With the Bethe-Salpeter equation (on r2SCAN's bands), we obtain for SrCaO2 (space group I41/amd, #141) (gap: HSE06) a S1 exciton binding energy (BSE) of 0.515 eV, an energy of the first bright exciton relative to the lowest singlet exciton of 0.000 meV, a total oscillator strength of the first bright excitonic transition of 1.06 per nm³, a lowest bright exciton oscillator strength for optimally polarised light of 1.6 per nm³ and an exciton singlet–triplet splitting of 35.8 meV.
Calculations on LuZrNS2 (space group P21/c, #14) with the Bethe-Salpeter equation (on r2SCAN's bands) yield a S1 exciton binding energy (BSE) of 0.179 eV and an energy of the first bright exciton relative to the lowest singlet exciton of 28 meV.
Calculations on B2O2NH (space group Cc) with the Bethe-Salpeter equation (on r2SCAN's bands) yield a S1 exciton binding energy (BSE) of 1.962 eV, an energy of the first bright exciton relative to the lowest singlet exciton of 0.000 meV, a total oscillator strength of the first bright excitonic transition of 2.40 per nm³, a lowest bright exciton oscillator strength for optimally polarised light of 7.2 per nm³ and an exciton singlet–triplet splitting of 422.1 meV.
Calculations on MgBeSe2 (space group I-42d, #122) with the Bethe-Salpeter equation (on r2SCAN's bands) yield a S1 exciton binding energy (BSE) of 0.163 eV and an offset above S1 of the lowest singlet exciton that is not optically dark of 163 meV.
With the Bethe-Salpeter equation (on r2SCAN's bands), we obtain for NaLiS (space group P4/nmm) a S1 exciton binding energy (BSE) of 0.365 eV, an energy of the first bright exciton relative to the lowest singlet exciton of 0.000 meV, a total oscillator strength of the first bright excitonic transition of 3.19 per nm³, a lowest bright exciton oscillator strength for optimally polarised light of 4.8 per nm³ and an exciton singlet–triplet splitting of 55.5 meV.
Calculations on NaSH (space group R3m, #160) (gap: G0W0) with the Bethe-Salpeter equation (on r2SCAN's bands) yield a S1 exciton binding energy (BSE) of 0.583 eV, an energy of the first bright exciton relative to the lowest singlet exciton of 0.000 meV, an offset above S1 of the lowest singlet exciton that is not optically dark of 0.000 meV, a total oscillator strength of the first bright excitonic transition of 3.79 per nm³ and a lowest bright exciton oscillator strength for optimally polarised light of 5.7 per nm³.
In experiments on SiO2 (P3221), the exciton binding energy is 0.6 eV (α-quartz, single crystal, approximate, absorption edge minus first exciton peak). Calculations on alpha-quartz SiO2 with the Bethe-Salpeter equation (on r2SCAN's bands) yield a S1 exciton binding energy (BSE) of 1.245 eV, an energy of the first bright exciton relative to the lowest singlet exciton of 1063 meV and an exciton singlet–triplet splitting of 236.6 meV.
Calculations on AcTaO4 (space group I41/a, #88) (gap: HSE06) with the Bethe-Salpeter equation (on r2SCAN's bands) yield a S1 exciton binding energy (BSE) of 1.384 eV and an exciton singlet–triplet splitting of 153.9 meV.
With the Bethe-Salpeter equation (on r2SCAN's bands), we obtain for BiB2O3F3 (space group P1, #1) a S1 exciton binding energy (BSE) of 1.355 eV, an energy of the first bright exciton relative to the lowest singlet exciton of 212 meV, a total oscillator strength of the first bright excitonic transition of 0.60 per nm³, a lowest bright exciton oscillator strength for optimally polarised light of 1.8 per nm³ and an exciton singlet–triplet splitting of 383.4 meV.
Calculations on AcSn2Br7 (space group P21) (gap: HSE06) with the Bethe-Salpeter equation (on r2SCAN's bands) yield a S1 exciton binding energy (BSE) of 0.508 eV, an energy of the first bright exciton relative to the lowest singlet exciton of 0.000 meV, an offset above S1 of the lowest singlet exciton that is not optically dark of 0.000 meV, a total oscillator strength of the first bright excitonic transition of 0.35 per nm³, a lowest bright exciton oscillator strength for optimally polarised light of 1.0 per nm³ and an exciton singlet–triplet splitting of 378.4 meV.
With the Bethe-Salpeter equation (on r2SCAN's bands), we obtain for MgS (space group F-43m, #216) a S1 exciton binding energy (BSE) of 0.283 eV, an energy of the first bright exciton relative to the lowest singlet exciton of 0.000 meV, a total oscillator strength of the first bright excitonic transition of 4.39 per nm³, a lowest bright exciton oscillator strength for optimally polarised light of 4.4 per nm³ and an exciton singlet–triplet splitting of 35.5 meV.
With the Bethe-Salpeter equation (on r2SCAN's bands), we obtain for Sr2GaTaO6 (space group I4/m, #87) a S1 exciton binding energy (BSE) of 0.985 eV, an energy of the first bright exciton relative to the lowest singlet exciton of 564 meV, a total oscillator strength of the first bright excitonic transition of 0.99 per nm³, a lowest bright exciton oscillator strength for optimally polarised light of 3.0 per nm³ and an exciton singlet–triplet splitting of 263.3 meV.
With the Bethe-Salpeter equation (on r2SCAN's bands), we obtain for KSrBiF6 (space group P3, #143) a S1 exciton binding energy (BSE) of 1.887 eV, an energy of the first bright exciton relative to the lowest singlet exciton of 0.000 meV, a total oscillator strength of the first bright excitonic transition of 3.02 per nm³, a lowest bright exciton oscillator strength for optimally polarised light of 9.1 per nm³ and an exciton singlet–triplet splitting of 647.5 meV.
Calculations on K2CSe3 (space group C2/c, #15) (gap: HSE06) with the Bethe-Salpeter equation (on r2SCAN's bands) yield a S1 exciton binding energy (BSE) of 1.408 eV, an energy of the first bright exciton relative to the lowest singlet exciton of 757 meV, a total oscillator strength of the first bright excitonic transition of 0.52 per nm³, a lowest bright exciton oscillator strength for optimally polarised light of 1.6 per nm³ and an exciton singlet–triplet splitting of 216.9 meV.
With the Bethe-Salpeter equation (on r2SCAN's bands), we obtain for LiBaVO4 (space group Cc) (gap: HSE06) a S1 exciton binding energy (BSE) of 2.553 eV and an exciton singlet–triplet splitting of 309.7 meV.
Calculations on Li15Lu16AuO32 (space group Cm, #8) with the Bethe-Salpeter equation (on r2SCAN's bands) yield a S1 exciton binding energy (BSE) of 0.669 eV, a total oscillator strength of the first bright excitonic transition of 0.20 per nm³, a lowest bright exciton oscillator strength for optimally polarised light of 0.6 per nm³ and an exciton singlet–triplet splitting of 884.7 meV.